* NH-terminated TiN(111) (1 ML of NH on the sites of the next N layer), F atom (bonded to Ti of the surface; one of 2 alike) of reacted ClF3 (split into ClF2 (on Ti) and F (on Ti)), coverage 1.08 per nm²: r2SCAN+rVV10 (remark: an idealized termination; other products may be lower) F–Ti bond length to the surface 1.81 Å, z coordinate relative to the highest non-hydrogen atom of the slab without adsorbate 2.5 Å